DFT results

clean Cu(111) + 6.1 O/nm², recoil ejection of Cu from the surface, kick along the outward normal to Cu, 9 Cu-Cu and 1 Cu-O bonds to the surface, 1.13 Å below the highest atom, 0.66 nm² cell at 0 K, one trajectory at 7.139 eV recoil by r2SCAN molecular dynamics → instantaneous restoring force experienced by Cu at time 98.34 fs 2.01 eV/Å, instantaneous restoring force experienced by Cu at time 122.34 fs 1.58 eV/Å, instantaneous restoring force experienced by Cu at time 158.34 fs 0.20 eV/Å